Task: estimate the WC result for α-iron(001) (14.2 Å film).
Answer: vacuum work function 3.96 eV
In experiments on it, the work function is 4.68 eV (bcc, single crystal, (001) face).